DFT results

Compound, System, Method, Remark, Transition level above valence band of amorphous Si3N4 (+2/0) [eV]
substitutional Al at a Si dangling-bond site back-bonded to three N atoms near the SiO2/Si3N4 interface, 2.0 Å into the amorphous Si3N4 from interface 1, HISS, one site in one model; includes a wider rearrangement of the stack; the same calculation in HSE06 missed its lab check, 1.07